Calculated properties

[binary-encounter-Bethe (BEB) theory on Hartree-Fock orbitals with an ωB97M-V threshold] gaseous P(SiH3)3, name: tris(silyl)phosphine (remark: this method missed its lab check): peak total electron-impact ionization cross section = 16.5 Å²